DFT results

1. one P atom on unsupported pristine monolayer WS$_{2}$ in the 1H phase: r²SCAN+rVV10 (remark: not checked against measurements) further energy gain over its best ordinary site (at a site where it displaces an atom of the sheet, at coarser settings) 1.44 eV